Ba(OH)Cl·4H2O [No. 2] by r2SCAN+rVV10 → hole DOS mass mdh 11 mₑ, valence band effective density of states Nv at 300 K 8.7e+20 per cm³, splitting of the top two valence bands 0.01 eV
AgBr6Pu [No. 12] by r2SCAN+rVV10 → hole DOS mass mdh 3.7 mₑ, valence band effective density of states Nv at 300 K 1.8e+20 per cm³, energy separation to the next valence band of the same spin 0.00 eV